Calculated properties

Compound, Symmetry, Case, Method, Result
monoclinic La4AsPSe2, C2, -, PET-OMAD-S (machine-learned potential), formation energy -1.72 eV per atom
orthorhombic PdNbSi, Pnma, "Pd-site Co, 1 in 8", r²SCAN, density of states within about 0.4 eV of the Fermi level 0.539 states/eV per atom
monoclinic WK2O3S, C2/m, -, HSE06, theoretical widest gap near the Fermi level 4.736 eV; theoretical gap between filled and empty levels 4.736 eV
HfNb2P, Cmcm, "Mo substituting for Hf, 1 in 6", PBEsol, substitution energy 1.45 eV